| Crystal | Symmetry | System | Theory | Remark | A_iso(¹⁷⁷Hf) [MHz] | ¹⁷⁷Hf anisotropic hyperfine parameter b (A∥ = a + 2b) [MHz] |
|---|---|---|---|---|---|---|
| monoclinic hafnium(IV) oxide | P2_1/c | H interstitial neighboring the F interstitial (H_i–F_i), charge -1, spin 1/2, about C1 symmetry, nucleus: Hf with 7 O at 2.04 to 2.25 Å, 5.67 Å from the atom with the most spin | PBEsol on HSE06 geometries | hardly checked against measurements for such a metal; this charge is never the stable one; the orbital term is left out, and may be large; the isotropic part lacks core polarization | 17.4 | -0.42 |